1. MgZn₃Se₄ (space group No. 215), substitutional aluminum impurity at the zinc site, an ordered alloy: r2SCAN with HSE06 band edges + a hydrogenic model with r2SCAN's band mass (remark: the host's gap may be too narrow; this method missed its lab check) transition level ε(+1/0) measured from the VBM 2.61 eV, transition level ε(+1/0) measured down from the CBM 0.03 eV
2. alpha-Al2O3 (space group R-3c), Hf on Al's site next to Mg on Al's site, charge +1, spin 1/2, about C1 symmetry, nucleus: O with 3 Al at 1.84 to 2.02 Å and 1 Mg at 2.36 Å, with the most spin: r2SCAN on HSE06 geometries quadrupolar coupling constant χ of oxygen-17 -8.43 MHz, integrated spin magnetization in the atom's Voronoi volume 0.520 electrons
3. F-43m AlSb containing 2.7×10²⁰ cm⁻³ of Be_Al defects (1.56% of Al sites), periodic array of neutral dopants, at the undoped r2SCAN+rVV10 lattice, no spin-orbit coupling: r2SCAN (remark: not checked against measurements) scattering potential of the dopant for valence band holes (product of cell volume and r.m.s. matrix element, wave vector change 0.44 Å⁻¹, 0.16 eV from the band edge) 36 eV Å³
4. Al₈Mo₃ (space group No. 12), complex formed by the carbon interstitial and a missing aluminum atom, vacancy on the 4i Al site whose nearest neighbor is Mo at 2.55 Å, cell with β = 101°: LAK + defect scattering theory (remark: not checked against measurements; only the initial slope, as a whole at.% may add far less; may not be converged with the cell's size) Tr(Δρ0)/(3c) (c → 0) 1580 μΩ cm per at.%